crystal, space group, case, method, remark, result
(0001)-oriented beta-Si3N4 with surface concentrations of 6.0 NH2/nm2 and 6.0 NH/nm2, -, "reaction N-H* + Ti(OEt)4 → N-Ti(OEt)3* + EtOH (first ligand exchange), 1.50 nm² cell", r2SCAN+rVV10, charges from the smooth valence density, transition-state Bader charge of the reacting hydrogen atom 0.56 e; transition-state Bader charge of the reacting titanium atom 2.23 e; transition-state Bader charge of the reacting oxygen atom -1.22 e
diamond cubic Si, -, "Bi-Si pair (Bi_Si–Si_i), charge 0, spin 1/2, about Cs symmetry, nucleus: Si with 4 Si at 2.33 to 2.41 Å, 3.22 Å from the atom with the most spin, mean of 2 alike", HSE, the isotropic part lacks core polarization, smallest-magnitude principal value of the ²⁹Si hyperfine tensor -19.4 MHz; middle principal silicon-29 HFC value by magnitude -20.8 MHz; ²⁹Si HF tensor principal value Aii (largest in magnitude) -22.7 MHz
CH2CCH2O* dissociation to CHCCH2O* + H* at the (0001) surface of cobalt, -, -, r2SCAN+rVV10//rev-vdW-DF2, not checked against measurements, "reaction energy relative to isolated adsorbed species, without coadsorbate interactions -0.78 eV"
amorphous GaZnO_x (Ga/Zn = 1/2), -, "Zn atom (bonded to 4 O; 3.63 Å from the defect) at an O vacancy holding two H (charge +2; as one H on metal and a hydroxyl; the missing O was bonded to 2 Ga and 1 Zn; nearest metals Ga at 1.9 Å, Ga at 1.9 Å, Ga at 2.9 Å, Zn at 3.0 Å and Zn at 3.3 Å)", r²SCAN, "not checked against measurements; a learned potential made the glass; without the cell's charged background, about 0.2 eV higher per unit of positive charge; with the core hole its sign may differ", "ΔEB(Zn 1s, initial state) with respect to the pristine-film Zn average 0.10 eV; defect-induced initial-state shift in the Zn 1s binding energy of the same atom 0.12 eV"
H2 adsorbed on Mo(321) already carrying 7.2 Cl adatoms per square nanometre, -, 1.11 nm² cell, optB88-vdW//rev-vdW-DF2, the same calculation in rev-vdW-DF2 missed its lab check on clean surfaces; it may split as it lands, weakening of adsorption relative to the clean surface (positive if weaker) 0.23 eV
alpha-quartz SiO2, "P3221, no. 154", "vacancy-H pair (V_O–H_i), net spin 0 μB at charge +1 and 1 μB at charge 0", r²SCAN, one charge is never the lowest (negative U); from an extrapolated curve; such values missed their lab check, "E(q = 0, Req of q = +1) − E(q = 0, Req of q = 0) 3.25 eV"
adsorbed CH2CH2OH on Ir(111) (cyclopentadienyl precoverage 1.9 nm⁻²), -, 1.61 nm² cell, RPBE//rev-vdW-DF2, the same calculation in rev-vdW-DF2 missed its lab check on clean surfaces; the layer has a lower arrangement that the search missed; the clean surface's cell may differ in width, weakening of adsorption relative to the clean surface (positive if weaker) 0.40 eV
amorphous In-Ga-Zn oxide (In:Ga:Zn = 1:1:2), -, "O atom (bonded to 1 In and 2 Zn; 3.63 Å from the defect) at an O vacancy (charge +2; the missing O was bonded to 2 In, 1 Ga and 1 Zn; nearest metals In at 2.3 Å, Zn at 2.5 Å, Ga at 2.8 Å, In at 2.8 Å and Ga at 3.0 Å)", LAK on r2SCAN geometries, such values missed their lab check; a learned potential made the glass, ¹⁷O quadrupole coupling constant (C_Q) 3.66 MHz
gaseous SiMe3(hfac), -, name: (hexafluoroacetylacetonato)trimethylsilane, binary-encounter-Bethe (BEB) theory on G0W0 levels//ωB97X-D3(BJ), not checked against measurements, total EI cross section (100 eV) 29.8 Å²; total EI cross section (200 eV) 25.5 Å²; total EI cross section (500 eV) 15.9 Å²; total EI cross section (1000 eV) 9.93 Å²
α-Ga2O3 (R-3c) with Mo on 3.12% of the Ga sites (1.3×10²¹ cm⁻³), -, "periodic array of neutral dopants, at the undoped r2SCAN lattice, no spin-orbit coupling", TASK on r2SCAN geometries, not checked against measurements, "CB group velocity divided by that of the pristine host, corrected for supercell folding and taken at the level one electron per impurity atom would reach 0.97; spectral weight of the unfolded conduction band at the level corresponding to one electron per dopant 96 %; proportion of conduction-band wavefunction weight on Mo sites at EF assuming one electron per dopant 1.5 %; replaced-atom character of the undoped conduction band at the energy corresponding to a filling of one electron per dopant 1.7 %"
Ho-doped monoclinic HfO2 (P21/c) with Ho on 18.8% of cation sites and charge-compensating vacancies on 4.69% of O sites, -, "stress-free, one quasi-random Hf26Ho6O61 cell", r2SCAN+rVV10, -, "mean static relative permittivity at constant strain 16.6; smallest eigenvalue of the static εr tensor at zero strain change 14.8; median principal value of the static relative permittivity tensor, constant strain 17.1; largest principal static relative permittivity ε^S 18.0"
aminated m-HfO2(001) bearing 3.8 μ-NH2 and 3.8 μ-OH per nm², -, "recoil ejection of H from the surface, kick along the outward normal to the H atom, which has 1 H-N bond to the surface and is outermost, 1.06 nm² cell at 0 K, one trajectory after a recoil of 5.673 eV", r2SCAN molecular dynamics, -, "E_kin,⊥ of the H atom at 1.75 fs 3.67 eV; E_kin,⊥ of the H atom at 4.16 fs 1.44 eV; E_kin,⊥ of the H atom at 7.81 fs 0.58 eV; E_kin,⊥ of the H atom at 13.73 fs 0.29 eV; E_kin,⊥ of the H atom at 20.73 fs 0.24 eV; E_kin,⊥ of the H atom at 28.01 fs 0.23 eV"
amorphous Ga-Zn oxide (Ga:Zn = 2:1), -, "O atom (neighbours Ga at 1.86 Å (which has 4 O), Zn at 2.03 Å (4 O), Zn at 2.05 Å (4 O), Zn at 2.11 Å (5 O)), defect-free, quenched sample 5, 1 eV broadening, energy scale calibrated to ZnO's measured peak", r2SCAN with a full core hole, such values missed their lab check; a learned potential made the glass, oxygen K-edge photoabsorption onset (defined by σ reaching 0.25 Mb) 532.43 eV; O K-edge XAS centroid (528–548 eV) 538.69 eV; O K-edge XAS peak position (1st of 3 peaks) 534.9 eV; O K-edge XAS peak position (peak 2 of 3) 538.3 eV; position of the 3rd of 3 oxygen K-edge X-ray absorption peaks 543.1 eV
the aqueous cleavage of the Si-N bond of Si(NHSiH3)F2-NHSiH3 (a cluster model of silicon nitride) by H3PO4 with H3O⁺, -, "3 further explicit waters, etchant at 1 mol/L, its parts already together, an alternative to the lowest path found, associative path", PBE0-D3(BJ)/SMD//B3LYP-D4, this method missed its lab check; ωB97M-V's Si-N barriers are far below those from measured etch rates, activation free energy at 25 °C (largest rise from the reactants or any earlier minimum) 55.9 kJ/mol
α-Al2O3, -, "Zn-vacancy pair (Zn_Al–V_Al), charge -1, spin 3/2, about C1 symmetry, nucleus: O with 4 Al at 1.86 to 2.07 Å, 2.28 Å from the atom with the most spin", r2SCAN on HSE06 geometries, the ground state is unsure; in a test radical the isotropic part was over 25% off the all-electron value, isotropic part of the ¹⁷O hyperfine tensor -12.4 MHz; ¹⁷O anisotropic hfi parameter (A∥ − a)/2 -8.23 MHz
amorphous InGaO_x (In/Ga = 1/5), -, "Ga atom (with a share of the trapped electrons; neighbours O at 1.90, 2.07 and 2.23 Å; nearest metal Ga at 2.99 Å; 1.5 Å from the defect) at an O vacancy (charge 0; the missing O was bonded to 3 Ga; nearest metals Ga at 1.5 Å, Ga at 2.0 Å, Ga at 2.1 Å, In at 3.5 Å and Ga at 3.7 Å)", HSE06 on r2SCAN geometries, "such values missed their lab check; a learned potential made the glass; the sign means little, as η is near 1", ⁷¹Ga quadrupole coupling constant (C_Q) 30.5 MHz; electric-field-gradient (EFG) asymmetry η 0.98
amorphous GaZnO_x (Ga/Zn = 1/5), -, "Zn atom (bonded to 4 O; 3.59 Å from the defect) at an O vacancy holding one H (charge +1; as H on metal; the missing O was bonded to 1 Ga and 2 Zn; nearest metals Ga at 1.7 Å, Zn at 1.9 Å, Zn at 2.1 Å, Ga at 3.2 Å and Zn at 3.2 Å)", r²SCAN, "not checked against measurements; a learned potential made the glass; without the cell's charged background, about 0.2 eV higher per unit of positive charge; with the core hole its sign may differ", "ΔEB(Zn 1s, initial state) with respect to the pristine-film Zn average 0.25 eV; defect-induced initial-state shift in the Zn 1s binding energy of the same atom 0.10 eV"
"TiO2-terminated (001) surface of tetragonal SrTiO3, bare before adsorbing 14.9 HF per nm²", -, "removal of one surface atom as H2O(g), 1.21 nm² cell", rev-vdW-DF2//r2SCAN+rVV10, "not checked against measurements; a rebuilt layer, which a real surface needn't reach; an upper bound", "energy cost of removal at the easiest site found, with any ligands abstracted from the surface 0.93 eV"
cubic diamond (C), -, "Be-Be pair (Be_C–Be_C), in its lowest form at each charge", DD-r2SCAN, -, "trap level Et − Ev (−1/−2) 1.89 eV; dε(-1/-2)/dP, referenced to the VBM 5 meV/GPa; pressure coefficient of the (-1/-2) transition level relative to the conduction band, as depth below the CBM 1 meV/GPa"
cubic In2O3, -, "N-Zn pair (N_O–Zn_In), charge +2, spin 1, on the In site with 6 O at a mean 2.19 Å, about C1 symmetry, nucleus: In with 5 O at 2.09 to 2.19 Å, 3.4 Å from the atom with the most spin", HSE, the isotropic part lacks core polarization, smallest-magnitude principal value of the ¹¹⁵In hyperfine tensor -0.84 MHz; indium-115 hyperfine tensor eigenvalue with the second-largest absolute value -1.61 MHz; ¹¹⁵In hyperfine A-tensor eigenvalue with the largest absolute value 6.96 MHz
intermediate minimum on the potential energy surface for the gas-phase ligand exchange TiHCl3 + BH3 → TiH2Cl2 + BH2Cl, -, "singlet, with both the old and the new bonds", PW6B95-D3(BJ)//ωB97X-D3(BJ), not checked against measurements, enthalpy relative to the separated reactants at 298 K -97.1 kJ/mol
"bare CoSi2(111), ending in a Si-Co-Si trilayer", -, "ordered monolayer of the carboxylic acid C9H18O2 (R-COOH → RCOO* + ½ H2, R = octyl), 4.1 molecules per nm², 2 per cell", r2SCAN+rVV10 on rev-vdW-DF2 geometries, this kind of calculation missed its lab check; such changes were mostly too negative, Φ_coated − Φ_uncoated -2.85 eV
polar orthorhombic (Pca21) HfO2 with Ho on 12.5% of the cation sites and compensating vacancies on 3.12% of the O sites, -, "stress-free, one quasi-random Hf28Ho4O62 cell, uniform polarization reversal through the tetragonal structure", r2SCAN+rVV10, 4f levels left out, V‡ per cation site 33.71 Å3; computed bandgap (at the transition state) 4.49 eV
polar orthorhombic (Pca21) Hf0.5Zr0.5O2 with Gd on 12.5% of the cation sites and compensating vacancies on 3.12% of the O sites, -, "clamped to the polar phase's (111) plane at 0% biaxial strain, in its own lowest orientation, one quasi-random Hf14Zr14Gd4O62 cell", r2SCAN+rVV10, -, mean net Bader charge of Gd 2.21 e; mean net Bader charge of Hf 2.72 e; mean net Bader charge of Zr 2.68 e; mean net Bader charge of O -1.36 e
"hydroxylated wurtzite ZnO(0001), with 5.6 bridging OH per nm²", -, "N atom (in C2H7InNO; bonded to 2 C and In, and to Zn of the surface) of the adsorbed product of the step O-In(NMe2)2* + H2O → O-In(NMe2)(OH)* + HNMe2 (earlier: In(NMe2)3 monomer binds at O-H and loses NMe2 as HNMe2), coverage 0.92 per nm²", r2SCAN ΔSCF on r2SCAN+rVV10 geometries, not checked against measurements; the slab has an unscreened polarization field; the product may have lower forms, core-level N 1s binding-energy shift (relative to N bonded to 2 C and In in gaseous In(NMe2)3) -1.62 eV; initial-state part of the N 1s shift (relative to N bonded to 2 C and In in gaseous In(NMe2)3) -0.60 eV; final-state (screening) part of the N 1s shift (relative to N bonded to 2 C and In in gaseous In(NMe2)3) -1.02 eV
a bilayer of WSSe (Se-W-S from the bottom) on WSSe (S-W-Se from the bottom) in AbA AbA stacking, -, "at -4% biaxial strain, sites lettered from the bottom, anions in capitals", optB86b-vdW, not checked against measurements; sensitive to the choice of valence shells, E − E(AbA BcB) 54.82 meV per unit cell; interlayer distance between facing atomic planes 3.797 Å
wurtzite GaN, P63mc, "Al on Ga's site next to Mn on Ga's site, charge -1, spin 5/2, about C1 symmetry, nucleus: N with 3 Ga at 1.90 to 1.91 Å and 1 Mn at 2.08 Å, 2.08 Å from the atom with the most spin", HSE, -, p-projected spin magnetization within the atom's PAW sphere 0.015 electrons
acid hydrolysis of the Mo–O bond in the MoO3 cluster model MoO2(OH)-OMoO2OH by aqueous H3O⁺, -, "3 further explicit waters, etchant at 1 mol/L, hydrolysis", r2SCAN-D4/SMD//B3LYP-D4, "this method missed its lab check; the metal has fewer neighbors than in many solids, so may react far more easily than its film; the metal may hold too few waters; ωB97M-V's barriers on metals are below measured ones; forms with a further bridge, which can be much lower, were left out", activation free energy at 25 °C (largest rise from the reactants or any earlier minimum) 54.8 kJ/mol; log10 of the Eyring rate constant per bond (s⁻¹) at 25 °C and 1 M etchant 3.2
gas-phase insertion pathway from TaCl5 + SiHCl to Ta(SiHCl2)Cl4, -, -, CCSD(T)//ωB97X-D3(BJ), the same calculation in ωB97M-V missed its lab check on transition metals' reaction enthalpies; an atom bridges the metal and another atom in the product, reaction enthalpy ΔHr (298 K) -163.8 kJ/mol
5-atom rhenium cluster on the (111) surface of platinum, -, lowest flat-lying form, r2SCAN+rVV10, -, "minimum Re–Re distance within the cluster 2.44 Å; shortest adsorbate–Pt(surface) distance 2.53 Å; Σq_Bader over the cluster atoms 1.92 e; net Hirshfeld spin moment of the cluster 2.8 μ_B; binding energy of the cluster to the surface, relative to the free cluster in the same frozen geometry (positive if bound) 17.55 eV"
InGaZnO4 in the R3m structure with 25% Sb occupancy of the Ga positions (dopant density 3.1×10²¹ cm⁻³), -, "crystal with Ga and Zn in separate layers, periodic array of neutral dopants, at the undoped r2SCAN lattice, site symmetry m, no spin-orbit coupling", LAK on r2SCAN geometries, not checked against measurements, ΔE on doping of the lowest split VBM level -0.143 eV; VBM spectral weight (lowest split component) 9 %; doping-induced shift of the second-lowest sublevel of the split valence band edge -0.068 eV; spectral weight in the next-to-lowest level arising from valence band edge splitting 34 %; doping-induced shift of the third-lowest level into which the valence band edge splits -0.003 eV; spectral weight of the third-lowest VBM-derived level 43 %
amorphous 3:1:1 indium-gallium-zinc oxide, -, "O atom (bonded to 3 In and 1 Ga at 2.06 to 2.32 Å), defect-free, quenched sample 5", HSE06 on r2SCAN geometries, such values missed their lab check; a learned potential made the glass, ¹⁷O quadrupole coupling constant (C_Q) -1.38 MHz